DFT results

Crystal; Space group; System; Method; Remark; Result
the reaction CO2* → CO* + O* on Ru(10-15) precovered with 8.9 O per nm²; -; 1.35 nm² cell; RPBE//rev-vdW-DF2; "not checked against measurements; the layer rearranges into a higher form than its reference, and a lower one may exist; the search may have missed a lower arrangement of the layer"; ΔE of reaction with adsorbates at infinite separation 0.66 eV
trigonal tellurium; P3121, #152; oxygen at an interstitial site; r²SCAN+rVV10 with HSE06 band edges; "a further charge may be stable; a lower state may be missing; this method missed its lab check"; only stable charge state q 0.00 e
CoSi2/ZnO/CoSi2 stack in short circuit ((0001)-oriented wurtzite film, Si-terminated (111) electrodes); -; ferroelectric thickness 8 cation layers, mismatch strain applied to fluorite-phase CoSi2, abrupt junctions, one domain; r²SCAN+rVV10; not checked against measurements; "minimum in-plane principal strain applied to the electrode to match the film (positive for tension) -0.7 %; higher principal epitaxial strain of the electrode on the film (tensile positive) -0.7 %"
gaseous Ti(OEt)2; -; name: diethoxotitanium; ωB97M-V//ωB97X-D3(BJ); -; spin multiplicity of the ground state 3
adsorbate-free GaP(110); -; reaction Zn (adatom) + Ga (top layer) → Zn (top layer) + Ga (adatom) (an adatom's exchange into the top layer), slab model with a 1.25 nm² lateral cell; RPBE//r²SCAN+rVV10; not checked against measurements; "activation energy barrier (E_a) 1.30 eV; reverse barrier relative to an intermediate state 1.35 eV"
SiO2/4H-SiC (polar faces, model 4); -; "O atom (bonded to 2 Si at 1.64 to 1.65 Å with an angle of 130°; 2.8 Å from the defect's centre; 0.8 Å into the amorphous SiO2 from the interface at the Si face (0001) of 4H-SiC) at a C dangling bond (backed by three C, a C on a Si site of the top layer) with added OH (charge 0; 0.2 Å into the amorphous SiO2 from the interface at the Si face (0001) of 4H-SiC) in a stack"; HSE06; one small model of the interface; q_O (IAO, ground state) -0.91 e
gas-phase reaction ZrCp2Cl2 + NH3 → ZrCpCl2(NH2) + CpH; -; -; PBE0-D3(BJ); -; "transition-state imaginary wavenumber (magnitude) 682 1/cm; internuclear distance of the partially broken N-H bond in the activated complex 1.558 Å; internuclear distance of the partially broken Zr-C bond in the activated complex 3.873 Å; R_TS(C-H) for bond formation 1.245 Å; R_TS(Zr-N) for bond formation 2.134 Å"
α-quartz SiO2; P3221; interstitial Au, charge +2, spin 1/2, about C2 symmetry, nucleus: O with 2 Si at 1.64 to 1.66 Å, 2.47 Å from the atom with the most spin, mean of 2 alike; HSE06; the sign means little, as η is near 1; "C_Q(¹⁷O) -4.73 MHz; η_Q 0.90"
Si(OEt)4 adsorbed on chlorinated monoclinic HfO2(-111), with 2.3 terminal Cl and 6.9 bridging Cl per nm²; -; adsorbed without dissociation, 0.76/nm²; r²SCAN+rVV10; -; "substrate deformation energy E_def,sub 0.01 eV; adsorbate strain energy (distortion/interaction analysis) 0.02 eV; interaction energy of the deformed adsorbate and surface -0.74 eV; E_c^nl contribution to E_ads -0.55 eV"
In- and Ta-codoped o-ZrO2 (Pca2₁), In at 6.25% and Ta at 6.25% of the cation sublattice; -; fully relaxed, one Zr28In2Ta2O64 SQS, uniform shift-across (SA) switching path through Pbcm, O passing through the cation planes; HSE06 on r²SCAN+rVV10 geometries; not checked against measurements; energy barrier to polarisation reversal, ΔE_b 159.8 meV per formula unit
bare Cu(111) surface; -; reacted AlH3(NMe3) (split into C3H11AlN (on Cu) and H (on Cu)), surface coverage 1.14 nm⁻²; r²SCAN on r²SCAN+rVV10 geometries; other products may be lower; work function Φ of the adsorbate/substrate system 3.01 eV
a-TiO2 (4.1 OH/nm²); -; reaction HfCpCl3 → Hf(C5H5)Cl2* + Cl* (HfCpCl3 = trichloro(cyclopentadienyl)hafnium), 1.46 nm² of surface per supercell; rev-vdW-DF2//r²SCAN+rVV10; "not checked against measurements; one patch of a glass that a learned potential made; the product is barely a minimum"; E(adsorbed products) − E(separated reactants) -1.12 eV
polar o-phase (Pca21) Hf0.5Zr0.5O2 (001) layer between two grounded Co-terminated CoSi2 (001) contacts; -; 8-cation-layer single-domain film, chemically ordered alloy, fluorite-type CoSi2 electrodes strained to match it, atomically abrupt interfaces, cubic fluorite as the polarization reference; LDA on r²SCAN+rVV10 geometries; "the same calculation in HSE06 missed its lab check; the electrode is strained by up to 5.1%"; "electron injection barrier at the electrode from which the polarization points away 1.35 eV; n-type SBH (polarization into the interface) 2.39 eV; depth of the valence-band maximum below the electrode Fermi level (P away from the interface) 2.66 eV; p-type Schottky barrier with polarisation pointing towards the interface 1.62 eV"
Si(110), with one H on each top Si atom, after replacing 7.2 H per nm² by Br; -; removal of one surface atom as SiBr4(g), 1.25 nm² cell; RPBE//r²SCAN+rVV10; "not checked against measurements; a rebuilt layer, which a real surface needn't reach; an upper bound"; ΔE_removal at the most favorable site found, with any ligands drawn from the surface 3.07 eV
MgO; Fm-3m; H on O's site, charge +1, no free-carrier scattering, 1e20 defects/cm³; HSE06 (partly with r²SCAN force constants) + T-matrix and Boltzmann transport; "the same calculation in r2SCAN missed its lab check on dopants that give free carriers; the defect's scattering is probably a little low"; "average inverse phonon lifetime due to defects at 2 THz 0.38 ns⁻¹; average inverse phonon lifetime due to defects at 3 THz 1.9 ns⁻¹; average inverse phonon lifetime due to defects at 4 THz 5.2 ns⁻¹; average inverse phonon lifetime due to defects at 6 THz 18 ns⁻¹; average inverse phonon lifetime due to defects at 8 THz 55 ns⁻¹; average inverse phonon lifetime due to defects at 12 THz 97 ns⁻¹"
gaseous SnF4(SMe2); -; name: (dimethyl sulfide)tetrafluorotin; B2GP-PLYP-D3(BJ)//ωB97X-D3(BJ); not checked against measurements; "vertical ionization potential 10.89 eV; first adiabatic ionization energy (cation fragmented but still loosely held together) 9.28 eV; vertical electron affinity (VEA) 0.48 eV; EA (adiabatic) 1.75 eV; anion vertical electron detachment energy (VEDE) 3.15 eV"
zinc-blende GaP; F-43m; F on P's site, neutral, F relaxed off the site, like an interstitial beside a vacancy, 1e20 defects/cm³; PBEsol (partly with r²SCAN force constants) + T-matrix and Boltzmann transport; "the same calculation in r2SCAN missed its lab check; rough, as an atom is too loosely held to be harmonic"; "LTC at 300 K with the defect modelled solely by its mass difference ΔM 93.9 W/m-K; κ_L (300 K, defect IFC perturbation only) 28.3 W/m-K"
a vacancy of W beside O on Se's site in free-standing monolayer 2H-WSe2; -; -; HSE06; such sites, shapes and spins missed their lab check; "total spin magnetisation (q = +1) 1 μB; O–W bond length to the nearest neighbor (q = +1) 1.94 Å; net Bader charge of O in the +1 charge state -1.08 e; O–W bond length to the nearest neighbor (q = 0) 1.94 Å; net Bader charge of O in the 0 charge state -1.07 e; total spin magnetisation (q = -1) 1 μB"
β-Si3N4(0001) with 6.0 NH2/nm² and 6.0 NH/nm²; -; "band of the C-H stretch of CH3 bonded to N (mixed with the antisymmetric C-H stretch of CH3 bonded to N; the 2nd highest in wavenumber of 3 such; 3 modes per cell) at the reacting site after the step N-H* + Hf(NMe2)4 → N-Hf(NMe2)3* + HNMe2, computational cell 1.5 nm² in area"; rev-vdW-DF2; "not checked against measurements; the product may have lower forms"; IR intensity per cell with the field normal to the surface 210 km/mol
the reaction cyclo[CH2CH2CH2CH2CH2]* → cyclo[CH2CH2CH2CH2CH]* + H* on Si-terminated C49-TiSi2(021) (axes a < c < b); -; -; optB88-vdW//rev-vdW-DF2; the same calculation in rev-vdW-DF2 missed its lab check; "E_TS − E_IS, with the adsorbed reactant as initial state 1.43 eV; TS energy vs. gas-phase reactant 0.95 eV"
isolated system of one neutral hydrogen atom and one neutral helium atom; -; lowest-lying state found, unrestricted orbitals; scalar-relativistic r²SCAN; -; "⟨S²⟩ at 0.05 Å 0.75; ⟨S²⟩ at 0.07 Å 0.75; ⟨S²⟩ at 0.1 Å 0.75; ⟨S²⟩ at 0.125 Å 0.75; ⟨S²⟩ at 0.15 Å 0.75; ⟨S²⟩ at 0.2 Å 0.75"
the reaction CCN* → C2* + N* on Si-terminated MnP-type RhSi(011) (axes b < a < c); -; -; harmonic transition-state theory on optB88-vdW//rev-vdW-DF2; the same calculation in rev-vdW-DF2 missed its lab check on barriers; "log10 k_f(200 °C) in s⁻¹ -12.9; log10 k_f(300 °C) in s⁻¹ -8.4; log10 k_f(400 °C) in s⁻¹ -5.2; log10 of the reverse rate coefficient in s⁻¹ per surface site at 300 °C, for unit coverages of the reacting species 2.6"
gaseous MnMe(CO)3⁺; -; sextet, cation of: tricarbonyl(methyl)manganese; ωB97X-D3(BJ); a ground state's spin is unsure; zero-point vibrational energy 1.503 eV
the reaction CH2N* → CH2* + N* on Al/Sc-terminated Al3Sc(111); -; -; harmonic transition-state theory on RPBE//rev-vdW-DF2; -; "log10 k_f(200 °C) in s⁻¹ 0.4; log10 k_f(300 °C) in s⁻¹ 2.6; log10 k_f(400 °C) in s⁻¹ 4.1; log10 of the reverse rate coefficient in s⁻¹ per surface site at 300 °C, for unit coverages of the reacting species -2.6"